DFT results

At the HSE06 hybrid DFT level, a neutral sulfur-on-phosphorus antisite defect (S_P) in CuPS [Pnma, No. 62] (24-atom cell) shows a density of states within about 0.4 eV of the Fermi level of 0.060 states/eV per atom. At the r2SCAN meta-GGA level, copper substituting for germanium (Cu_Ge) in a sheet of germanium monosulfide (1 in 16) shows a net spin moment of the cell of 1 μB and a largest spin moment on one atom of 0.221 μB. At the DFT (PBEsol) level, the (100) surface of SrAu2ZnGa [I-4m2] (6.4 Å film) shows a surface energy of 0.9 J/m2. At the r2SCAN meta-GGA level, a neutral Cu vacancy in Ir2NiCu2Al3 [Cmm2] (32-atom cell, from the pure elements) shows a formation energy of 1.0 eV. According to DFT (PBEsol), a (110)-oriented surface of Fe3Pt2Ni intermetallic [P4/mmm, No. 123] (3.7 Å film) (remark: doubtful) has a spin polarisation near the Fermi level of -55.67 %. According to BEEF-vdW, a neutral vacant tin site (Va_Sn) in Si4Ge3Sn [Cmm2, No. 35] (32-atom cell, from the pure elements) (remark: doubtful: it includes the strain energy of another functional's geometry) has a formation energy of 2.1 eV. According to optPBE-vdW, barium magnesium bismuth oxide (BaMgBi2O5) [Immm, No. 71] has a volume of 15 Å³/atom. According to EAM (force field), Zr4PtAg intermetallic [P4/mmm, No. 123] has a lowest optical phonon at the zone centre (negative if imaginary) of 67.95 cm⁻¹. At the r2SCAN meta-GGA level, a (010)-oriented surface of magnesium cadmium zinc sulfide (Mg2Cd2ZnS5) [Cm, No. 8] (4.0 Å film) shows a surface energy of 0.5 J/m2. At the HSE06 hybrid DFT level, a (100)-oriented surface of Pd7In intermetallic [I4/mmm, No. 139] (7.8 Å film) shows a work function of 5.0 eV. According to SCAN, Mg substituting for Na (12-fold site) in Na2Ge3P3 [P-1] (1 in 8) (remark: doubtful: it includes the strain energy of another functional's geometry) has a substitution energy of 1.4 eV. According to HISS+SOC, potassium lithium antimonide (KLi2Sb) [Pmmn, No. 59] has a mean electron effective mass of 0.30 m_e.